Simulation summary

Compound  Space group  Case  Method  Result
double perovskite Cs₂AgInF₆  Fm-3m, cubic  (110) slab, 6.4 Å slab  HSE06@PBE  electron affinity 3.30 eV
Sn₃Si₈Ge  P31m, trigonal  neutral missing Si atom (next to 1 Ge and 3 Sn), 36-atom cell, μi = μi(pure element)  PET-MAD-S 1.6 (machine-learned potential)  formation energy 1.35 eV
Al₂CS  R3m, rhombohedral  (11-20) slab, 3.5 Å slab  GGA-PBEsol  calculated smallest direct gap 1.842 eV
LaNi₂SnSi  I4mm, tetragonal  (100) slab, 8.5 Å slab  GGA-PBEsol  work function 3.66 eV
chalcopyrite CdGeAs2  I-42d  (110) surface, 8.4 Å film  GGA-PBEsol  ionization energy 4.98 eV
Ba₂Zr₇O₁₆  R-3, rhombohedral  Ta-on-Zr substitution (6-fold site), site fraction 1/7  TPSS  calculated widest gap near the Fermi level 3.785 eV; calculated gap between filled and empty levels 0.000 eV
PbSnO₂  Pmma, orthorhombic  nanosheet, 1 layer thick  vdW-DF-cx  ionization energy 4.42 eV
CsRbO2  Imm2  (100) surface, 6.3 Å film  HSE06@PBE  electron affinity 1.11 eV
Sn₄As₃  R-3m, rhombohedral  (10-11) slab, 3.6 Å slab  GGA-PBE  surface energy 0.48 J/m2
SnPtSe₄  P2/m, monoclinic  As-on-Se substitution (next to 1 Pt and 2 Sn), site fraction 1/16  DFT-LDA  density of states within about 0.4 eV of the Fermi level 0.241 states/eV per atom
ZrNbS3Te  P3m1  -  PBE+D3(BJ)  density of states within about 0.4 eV of the Fermi level 0.750 states/eV per atom
SnGe5C6  Cm  -  r²SCAN  volume 12.6 Å³/atom